diamond cubic Si (space group Fd-3m), Te on Si's site next to a vacancy of Si, charge -1, spin 1/2, about Cs symmetry, nucleus: Si with 3 Si at 2.36 to 2.40 Å, with the most spin, mean of 2 alike by HSE06 (remark: the isotropic part lacks core polarization) => ²⁹Si A-tensor principal component of least magnitude -324 MHz, intermediate-magnitude principal value of the ²⁹Si hyperfine tensor -328 MHz, largest-magnitude principal component of A(²⁹Si) -397 MHz